compound & symmetry & theory & calculated offset of the absorption onset above the band gap [eV] & absorption threshold for vertical transitions at α = 10 μm⁻¹ [eV] & α_direct at λ = 589 nm [per μm] & limiting efficiency of a 0.5-micrometre-thick solar cell based on the direct absorption spectrum [%] \\
\hline
trigonal W2MoTe2Se4 & P3m1 & r2SCAN shifted to the HSE06 gap+SOC & 0.70 & 1.77 & 19 & 10.6 \\
monoclinic V4OF11 & C2 & r2SCAN+U shifted to the HSE06 gap & 0.23 & 2.59 & 0.00 & 15.7 \\
rhombohedral GdCuO3 & R-3c & r2SCAN shifted to the HSE06 gap & 0.31 & 2.48 & 0.00 & 12.7 \\
monoclinic Sr3LaCo4O12 & Pm & r2SCAN+U shifted to the HSE06 gap & 0.13 & 3.30 & 0.00 & 14.8 \\
monoclinic Bi3InS6 & P2_1/m & r2SCAN shifted to the HSE06 gap+SOC & 0.23 & 2.15 & 8.8 & 24.1 \\
rhombohedral Pb3CdSe4 & R-3m & r2SCAN+rVV10 shifted to the HSE06 gap & 0.68 & 1.96 & 21 & 19.0 \\
monoclinic Ba8Cr3N8 & C2/m & r2SCAN shifted to the HSE06 gap & 0.05 & 0.66 & 15 & 5.8 \\
triclinic Ac2CoPuO8 & P-1 & r2SCAN+U shifted to the HSE06 gap & 0.45 & 2.98 & 0.00 & 9.7 \\
CaAg2TiS4 & I-42m & r2SCAN shifted to the HSE06 gap & 0.21 & 2.89 & 0.00 & 10.5 \\
tetragonal ordered SrTe0.5Se0.5 & P4/mmm & r2SCAN+rVV10 shifted to the HSE06 gap & 0.67 & 3.47 & 0.00 & 4.0 \\
triclinic C18H17FO4 & P-1 & r2SCAN+rVV10 shifted to the HSE06 gap & 0.02 & 2.60 & 0.00 & 10.4 \\
tetragonal BaLaZnRuO6 & I-4 & r2SCAN shifted to the HSE06 gap & 0.18 & 3.02 & 0.00 & 6.9 \\